Computed values

When the reaction Cl(g) + H* → HCl(g) (abstraction by a radical) at a surface Si atom on hydrogen-terminated Si(111) surface (slab area 1.15 nm² per cell) is calculated with RPBE//r2SCAN+rVV10 (remark: r2SCAN+rVV10 missed its lab check on barriers; a lower path may exist; a state is metallic, and so sensitive to the k-mesh; other bonds change too), the transition-state energy (relative to the separated reactants) is -0.60 eV and the reverse barrier (from the adsorbed products) is 0.56 eV.
When Fe at the Cu(111)/TiN(111) coincidence interface with Ti-terminated TiN (solute at an Cu site, 1.1 Å from the interface plane, 0.66 nm² of interface per solute atom, matching 4:3 surface unit cells, rotated 30°, TiN at -2.4% and -2.4% strain) is calculated with r²SCAN (remark: not checked against measurements; an idealized interface, with no sites tried inside the TiN), the segregation energy from a substitutional site in bulk Cu (negative if bound) is -0.22 eV.